compound, system, functional, result
[MoF2(OH)3(H2O)]- (solvent: water), "distorted octahedral, triplet", ωB97M-V/SMD//B3LYP-D4 with no outer waters, intrinsic atomic orbital (IAO) charge of the Mo atom 1.74 e; average intrinsic atomic orbital (IAO) charge per F ligand -0.70 e; IAO charge on the water ligand 0.12 e; average net charge per OH⁻ ligand from IAO population analysis -0.49 e; charge of the most positive hydrogen atom in the intrinsic atomic orbital basis 0.428 e; Mo atomic spin density 1.85
[MoOF3(OH)(H2O)]- (solvent: water), "distorted octahedral, S = 1/2", ωB97M-V/SMD//B3LYP-D4 with no outer waters, intrinsic atomic orbital (IAO) charge of the Mo atom 1.90 e; average intrinsic atomic orbital (IAO) charge per F ligand -0.63 e; IAO charge on the water ligand 0.09 e; IAO partial charge on the oxo oxygen -0.59 e; IAO fragment charge of the hydroxido ligand -0.50 e; charge of the most positive hydrogen atom in the intrinsic atomic orbital basis 0.424 e